DFT results

## CaMgSn2O6 (R3), carriers: electrons
a thermal average over PBEsol's bands (fitted to HSE06's) results
m*_cond (electrons, HSE06 bands): 0.349 mₑ

## Li4CaP2 (R-3m)
HSE results
E_form: -0.93 eV per atom